MFM capacitor at V = 0 (film: Pca21 Hf0.5Zr0.5O2 (001), both electrodes: W (110)), 8 cation monolayers, ordered alloy, bcc W epitaxially strained to the film, abrupt interfaces, single domain, cubic fluorite reference for P, modified top interface (outermost cations all La, 1/2 O vacancies per outermost cation), P directed from the top electrode into the film by LDA on r2SCAN+rVV10 geometries (remark: the same calculation in HSE06 missed its lab check) => electron barrier height for polarization directed away from the interface 1.90 eV, electron barrier height for polarization directed toward the interface 1.58 eV, Φp (P pointing away from the interface) 2.09 eV, EF − EV at the interface that the polarisation points towards 2.41 eV